Calculated properties

According to r2SCAN+U and HSE06, VSi2O6 (C2/c) (remark: has imaginary modes) has a high-frequency dielectric constant of 3.53, a refraction index of 1.88, a birefringence Δn of 0.110, a reflectivity below the band gap of 0.093, an electronic contribution to the polarizability of 11.2 Å³ per formula unit and an ω_LO,max of 1218 1/cm. At the r²SCAN level, ScGaS3 (Pnma) shows a constant-volume specific heat capacity at 298 K of 0.527 kJ/(kg K).